ordered Hf₂In₀.₅Ga₀.₅ (space group C2/m), on the lattice of Ti4InGa
functional: BLYP
DOS near E_F (about ±0.2 eV): 0.541 states/eV per atom

La-Ni-Cu compound La₂NiCu (space group Amm2)
functional: OFR2
DOS near E_F (about ±0.2 eV): 0.993 states/eV per atom
average Fermi velocity: 3.099 10⁵ m/s

Mo₂As₂P (space group Cm)
functional: HSE12
DOS near E_F (about ±0.2 eV): 0.195 states/eV per atom

tantalum carbide (Ta₂C₃) (space group Cmcm), on the lattice of Ta2B3
functional: DFT (PBEsol)
DOS near E_F (about ±0.2 eV): 0.361 states/eV per atom

SrPdSn2 (space group Cmcm)
functional: rev-vdW-DF2
DOS near E_F (about ±0.2 eV): 0.453 states/eV per atom

NpRh2Ge2 (space group I4/mmm)
functional: DFT (r2SCAN)
DOS near E_F (about ±0.2 eV): 0.570 states/eV per atom
spin polarization around the Fermi energy: 26.15 %
highest spin moment of any atom: 3.898 μ_B

epsilon-Cu₃Sn (space group Pmmn), +2.4% uniaxial strain along [010]
functional: DFT (r2SCAN)
DOS near E_F (about ±0.2 eV): 0.251 states/eV per atom
ΔE vs. the undeformed cell: 2.259 meV/atom
tension-positive uniaxial stress: 2.220 GPa

zirconium chromium nitride (Zr₄CrN₅) (space group R-3m)
functional: DFT (PBEsol)
DOS near E_F (about ±0.2 eV): 0.311 states/eV per atom
spin polarization around the Fermi energy: -15.29 %
highest spin moment of any atom: 1.800 μ_B

AlNi (space group C2/m), +3% biaxial strain in the (001) plane
functional: DFT (LDA)
DOS near E_F (about ±0.2 eV): 0.456 states/eV per atom

ordered Cd₀.₈Zn₀.₂Se (space group R-3m)
functional: BEEF-vdW
DOS near E_F (about ±0.2 eV): 0.314 states/eV per atom

FeZn2Al6 (space group P-62m), -0.5% biaxial strain in the (0001) plane
functional: DFT (PBEsol)
DOS near E_F (about ±0.2 eV): 0.424 states/eV per atom
ΔE vs. the undeformed cell: 0.530 meV/atom
⟨σ_∥⟩ (tension positive): -1.021 GPa

uranium rhenium boride (UReB₃) (space group P6₃/mmc), +1.6% uniaxial strain along [11-20]
functional: DFT (r2SCAN)
DOS near E_F (about ±0.2 eV): 0.688 states/eV per atom
ΔE vs. the undeformed cell: 4.718 meV/atom
tension-positive uniaxial stress: 7.992 GPa

scandium oxide (Sc₆O) (space group P-31m), -3.6% biaxial strain in the (0001) plane, other dimensions held
functional: DFT (r2SCAN)
DOS near E_F (about ±0.2 eV): 1.399 states/eV per atom
ΔE vs. the undeformed cell: 33.87 meV/atom
⟨σ_∥⟩ (tension positive): -7.570 GPa

Mg-Co-Zn compound Mg₂CoZn₃ (space group R-3m), +1.2% shear strain between [11-20] and [1-100]
functional: HISS
remark: doubtful: the cells may be in different spin or electronic states, so their differences needn't come from the stated change
DOS near E_F (about ±0.2 eV): 0.409 states/eV per atom
ΔE vs. the undeformed cell: 0.011 meV/atom
shear stress τ: 0.490 GPa

Rh-Au compound Rh₇Au (space group Fm-3m)
functional: HSE12s
DOS near E_F (about ±0.2 eV): 1.035 states/eV per atom
arithmetic mean of the Voigt and Reuss shear moduli: 118.3 GPa
Young's modulus (Voigt–Reuss–Hill average): 309.5 GPa
elastic stiffness c11: 404.2 GPa
elastic stiffness c12: 199.9 GPa
elastic stiffness c44: 130.6 GPa

TeP₂ (space group P-3m1), at 1 GPa
functional: TASK
DOS near E_F (about ±0.2 eV): 0.151 states/eV per atom

1T-TaS₂, -1% uniaxial strain along [11-20]
functional: OFR2
DOS near E_F (about ±0.2 eV): 0.511 states/eV per atom
average Fermi velocity: 5.180 10⁵ m/s

Ca₂N₂Br (space group C2/c)
functional: mBEEF
DOS near E_F (about ±0.2 eV): 0.333 states/eV per atom

Sc-Cu compound ScCu₅ (space group F-43m)
functional: DFT (r2SCAN)
DOS near E_F (about ±0.2 eV): 0.592 states/eV per atom

La-Cu-In-Ga compound LaCuInGa₂ (space group Imm2)
functional: DFT (PBEsol)
DOS near E_F (about ±0.2 eV): 0.286 states/eV per atom

CaCoNiGe2 (space group I-4m2), -3% biaxial strain in the (001) plane
functional: DFT (r2SCAN)
DOS near E_F (about ±0.2 eV): 0.447 states/eV per atom
spin polarization around the Fermi energy: 23.81 %
highest spin moment of any atom: 0.908 μ_B

Hf-Ni-Cu-Al compound Hf₂Ni₃CuAl₂ (space group P3m1), at 6 GPa
functional: OFR2
DOS near E_F (about ±0.2 eV): 0.397 states/eV per atom

Nb4VRh5 (space group P4/mmm), +1.5% biaxial strain in the (001) plane
functional: DFT (LDA)
DOS near E_F (about ±0.2 eV): 0.943 states/eV per atom

Ru-Co-Cu compound RuCo₄Cu₃ (space group Pmmm)
functional: DFT (PBEsol)
DOS near E_F (about ±0.2 eV): 1.218 states/eV per atom
spin polarization around the Fermi energy: -43.99 %
highest spin moment of any atom: 1.596 μ_B